Calculated properties

clean TiN (100) facet, reaction Hf(NEtMe)4 → C12H31HfN4* + H* (by C-H scission, on the surface's metal atoms; Hf(NEtMe)4 = tetrakis(ethylmethylamido)hafnium), 1.16 nm² surface unit cell, gas-phase pressure of 10 Pa by transition-state theory on optB88-vdW//r2SCAN+rVV10 (remark: r2SCAN+rVV10 missed its lab check on sticking probabilities; crowded by its periodic images) → Arrhenius activation energy of the reaction from the adsorbed state (250 °C) 1.03 eV, log10 of the rate constant of the reaction from the adsorbed state in s⁻¹ (250 °C) 3.1, log10 of the reverse rate constant in s⁻¹ (250 °C) 7.9, log10 of the reaction probability per collision (250 °C) 0.0
bare Ru(0001), reaction CoCp(CO)2 → Co(C5H5)(CO)* + CO* (CoCp(CO)2 = dicarbonyl(cyclopentadienyl)cobalt) at a full inhibitor layer of bis(dimethylamino)dimethylsilane (bound by SiMe2(NMe2)2 → SiC6H17N2* + ½ H2; 1.9 per nm²), less one molecule per cell,, 1.57 nm² cell, gas at 10 Pa by transition-state theory on rev-vdW-DF2//r2SCAN+rVV10 (remark: not checked against measurements; from a constrained structure, not a true saddle; with estimated vibrations) → Arrhenius activation energy of the reaction from the adsorbed state (250 °C) 0.13 eV, log10 of the rate constant of the reaction from the adsorbed state in s⁻¹ (250 °C) 11.8, log10 of the reverse rate constant in s⁻¹ (250 °C) 7.5, log10 of the forward rate per site in s⁻¹, ignoring the reverse reaction (250 °C) 4.2